Simulation summary

- O interstitial solute at the 22° (10 $\bar{9}$ $\bar{1}$ 7)/(5 $\bar{1}$1 6 7) asymmetric GB in hcp-Ru, ML-potential energy ranking 100 of 136 (1 = lowest energy), solute loading 0.84 atoms per nm²: r²SCAN (remark: not checked against measurements) segregation energy from its most stable site in bulk Ru (negative if bound) -0.57 eV